Computed values

Q: What does DFT-PBEsol give for NbTaAl2 intermetallic in Cmmm, orthorhombic?
A: The volume is 16.4 Å³/atom.

Task: estimate the DFT-r2SCAN result for Mo2RhCu in Pmmm.
Answer: volume 14.1 Å³/atom

Q: What does DFT-HSE06 give for TaAu5 intermetallic in C2/m, monoclinic (under an applied pressure of 3 GPa)?
A: The volume is 17.3 Å³/atom.

Q: What does DFT-r2SCAN give for RbKCd2P2 in P-3m1?
A: The volume is 28.9 Å³/atom.